Computed values

single Ag adatom on monolayer h-BN under 3% of biaxial tension; r2SCAN+rVV10; nearest N neighbor distance at the minimum-energy binding site 2.65 Å; had at the global-minimum site (zero at the clean surface's outermost atom) 2.64 Å; atoms-in-molecules (AIM) charge at the lowest-energy site -0.01 e; Hirshfeld spin moment (absolute value) of the adsorbed atom at its global-minimum adsorption site 0.84 μ_B
isolated Zn adatom on the bare ZrN(100) surface; r2SCAN+rVV10 (remark: the program warned about an electronic state); nearest-neighbor N distance at the saddle point of the minimum-barrier hop 2.96 Å; transition-state height above the clean surface's topmost atom, for the lowest-barrier hop 2.41 Å; Bader charge at the saddle point for the most favorable hop -0.32 e; abs(μ_spin) on the adatom (Hirshfeld, easiest-hop saddle) 0.20 μ_B
adsorbed Hf monomer on the clean (0001) surface of beta-Si₃N₄; r2SCAN+rVV10 (remark: a lower site may have been missed; the adatom is metastable, as it's lower once it enters or rearranges the surface; the surface is metastable, as it has a lower form); nearest N neighbor distance at the minimum-energy binding site 2.01 Å; had at the global-minimum site (zero at the clean surface's outermost atom) 0.54 Å; atoms-in-molecules (AIM) charge at the lowest-energy site 2.09 e; Hirshfeld spin moment (absolute value) of the adsorbed atom at its global-minimum adsorption site 0.00 μ_B
lone cobalt atom on copper (100) carrying 25% of a monolayer of nitrogen; r2SCAN+rVV10 (remark: the adatom is metastable, as it's lower once it enters or rearranges the surface; the added element's arrangement is assumed); nearest N neighbor distance at the minimum-energy binding site 1.67 Å; had at the global-minimum site (zero at the clean surface's outermost atom) 1.21 Å; atoms-in-molecules (AIM) charge at the lowest-energy site 0.52 e; Hirshfeld spin moment (absolute value) of the adsorbed atom at its global-minimum adsorption site 1.82 μ_B